Simulation summary

## trigonal MgAl₂C₂(10-11)/cubic AlAs(110) interface
r2SCAN+rVV10 results
interfacial work of separation: 0.746 J m⁻²
smallest cross-interface atomic separation: 2.05 Å
interfacial dipole: -1.41 eV

## InSe(0001) [P6₃/mmc]/cubic RbI(100) interface
r2SCAN+rVV10 results
interfacial work of separation: 0.195 J m⁻²
smallest cross-interface atomic separation: 3.80 Å
interfacial dipole: 0.262 eV

## P63/mmc Pt2B(0001) on F-43m ZnSe(111)A
r2SCAN+rVV10 results
remark: this method failed a lab check: work of separation
interfacial work of separation: 2.03 J m⁻²

## cubic LaTe(100)/tetragonal TiAl₃(101) interface
r2SCAN+rVV10 results
interfacial work of separation: 1.42 J m⁻²
smallest cross-interface atomic separation: 2.92 Å
work function difference (LaTe minus TiAl₃): -1.66 eV

## Pm-3m SrHg(100) on I-4 Cu2ZnSnS4(100)
r2SCAN+rVV10 results
remark: this method failed a lab check: work of separation
interfacial work of separation: 2.26 J m⁻²

## Pd(001) deposited on corundum-type In₂O₃(01−12)
r2SCAN+rVV10 results
remark: this method failed a lab check: a work of adhesion's change between two substrates
interfacial work of separation: 1.87 J m⁻²
adhesion work (no more than twice the surface energy of the metal): 1.87 J m⁻²
contact angle: 96.2 °

## trigonal Nd₂O₂Se(0001)/rhombohedral Al₂O₃(0001) interface
r2SCAN+rVV10 results
interfacial work of separation: 1.84 J m⁻²
smallest cross-interface atomic separation: 1.79 Å
interfacial dipole: -0.991 eV

## hexagonal VB₂(10-12)/hexagonal TiSe(10-10) interface
r2SCAN+rVV10 results
interfacial work of separation: 2.24 J m⁻²
smallest cross-interface atomic separation: 2.27 Å
work function difference (VB₂ minus TiSe): -0.0695 eV